Computed values

HSE06 predicts that the Mg–Hf complex (Mg_Al–Hf_Al) in aluminum nitride (AlN) (-1 charge state, S = 1/2, symmetry close to Cs) has a total aluminum spin population of 0.37 electrons, a total hafnium spin population of 0.32 electrons, a total magnesium spin population of 0.00 electrons and a total nitrogen spin population of 0.32 electrons.
DD-PBE0 on HSE06 geometries gives a substitutional Nb impurity at the Al site in α-aluminum oxide (space group R-3c) (q = 0, S = 1, approximate C3 symmetry) a total aluminum spin population of 0.05 electrons, a total niobium spin population of 1.52 electrons and a total oxygen spin population of 0.43 electrons.